DFT results

## BN [F-43m], C on N's site next to S on N's site, charge 0, atom: B with 1 C at 1.54 Å, 2 N at 1.55 Å and 1 S at 1.78 Å, 1.5 Å from the defect
r2SCAN results
ground-state Bader charge of B: 2.02 e
shift in the QTAIM atomic charge of B from its value in the defect-free crystal: -0.17 e